First-principles data

compound, symmetry, case, functional, remark, result
monoclinic ordered Ge3.5Si3.5C, Cm, "neutral hydrogen interstitial defect, 32-atom host supercell", SCAN+rVV10, "doubtful: the moment doesn't fit the electron count, so bands are partly filled on this k-mesh", net spin moment of the cell 0.581 μB; largest spin moment on one atom 0.169 μB
tetragonal AlGaBa(100) surface, P4/nmm, slab thickness = 6.7 Å, HSE, doubtful: it includes the strain energy of another functional's geometry, surface energy 0.72 J/m2
SC16 GaAs, -, "nitrogen on the arsenic site, 1 out of 16", r²SCAN, -, substitution energy 1.15 eV
MnCaCl4, -, "gallium on the manganese site in a sheet, 1 out of 6", DFT-LDA, -, electron affinity 5.85 eV
Sb4SSeTe4, Cm, "sheet, 1 layer", rev-vdW-DF2, doubtful, electron affinity 4.27 eV
tetragonal GaInPSb, P-4m2, "silicon on the antimony site (next to 4 Ga), 1 out of 8", r²SCAN, -, substitution energy 0.78 eV
tetragonal Ga2PtIrBa, P4/nmm, "neutral antisite gallium on the iridium sublattice, 30 atoms per supercell, pure elements as reference", HSE, doubtful: it includes the strain energy of another functional's geometry, formation energy 0.90 eV
rhombohedral Ag3Pt(11-20) surface, R-3m, slab thickness = 7.0 Å, HSE, doubtful, density of states within about 0.2 eV of the Fermi level 0.288 states/eV per atom